First-principles data

a free-standing (101) film of 5 cation layers cut from tetragonal (P42/nmc) Hf0.5Zr0.5O2, indexed on a 3.6 × 3.6 × 5.2 Å cell, Hf and Zr in alternate planes, with 3 HCl taken up on each face per 45 Å² cell; r²SCAN+rVV10 (remark: not checked against measurements; it may have no barrier to the lower form; only metastable); in-plane polar displacement of cations relative to anions at the film centre (magnitude) 0.037 Å; out-of-plane polar displacement of cations relative to anions at the film centre (magnitude) 0.004 Å
a free-standing (100) film of 6 cation layers cut from rutile (P42/mnm) TiO2, at +2% biaxial strain, bare; r²SCAN+rVV10 (remark: not checked against measurements); in-plane polar displacement of cations relative to anions at the film centre (magnitude) 0.121 Å; out-of-plane polar displacement of cations relative to anions at the film centre (magnitude) 0.000 Å
t-ZrO2 (110) slab in vacuum (P42/nmc, 2 cation layers), pristine surface, fixed symmetry, indexed using lattice parameters 3.6, 3.6 and 5.2 Å; r²SCAN+rVV10 (remark: not checked against measurements; keeps its phase only while its symmetry is held); in-plane polar displacement of cations relative to anions at the film centre (magnitude) 0.143 Å; out-of-plane polar displacement of cations relative to anions at the film centre (magnitude) 0.000 Å
unsupported 8-cation-layer HfO2 (-101) slab cleaved from the monoclinic P21/c phase, +3% in-plane biaxial strain, unpassivated; r²SCAN+rVV10 (remark: not checked against measurements); in-plane polar displacement of cations relative to anions at the film centre (magnitude) 0.043 Å; out-of-plane polar displacement of cations relative to anions at the film centre (magnitude) 0.000 Å
a free-standing (110) film of 8 cation layers cut from zinc blende (F-43m) GaN, indexed on a 4.5 × 4.5 × 4.5 Å cell, bare; r²SCAN+rVV10 (remark: not checked against measurements); in-plane polar displacement of cations relative to anions at the film centre (magnitude) 0.024 Å; out-of-plane polar displacement of cations relative to anions at the film centre (magnitude) 0.000 Å